Simulation summary

According to PBEsol, orthorhombic As2Ga4InSb3 (space group Imm2, no. 44) has an atomic volume of 27.3 Å3/atom.